transition-state theory on ωB97M-V//PBE0-D3(BJ) run on the gas-phase reaction AsEt3 + HF → AsEt2F + C2H6 (remark: not checked against measurements; the barrier from the reactants' complex may be much higher) finished: lg(k′/s⁻¹) at 200 °C and 100 Pa coreactant partial pressure, pseudo-first-order = -18.7, lg(k′/s⁻¹) at 300 °C and 100 Pa coreactant partial pressure, pseudo-first-order = -14.9, lg(k′/s⁻¹) at 400 °C and 100 Pa coreactant partial pressure, pseudo-first-order = -12.2